DFT-PBEsol gives a neutral La-on-Pt antisite defect (4-fold site) in La2Pt3InGe4 (P-4m2) (pure-element reservoirs, 30-atom supercell) (remark: doubtful: the cell, or its vacuum, may be too small for this result) a formation energy of 2.22 eV.
PET-MAD-S 1.6 (machine-learned potential) predicts that a neutral Mg vacancy in CaMgRh2Ge2 (C2/m) (24-atom cell, from the pure elements) has a formation energy of 1.57 eV.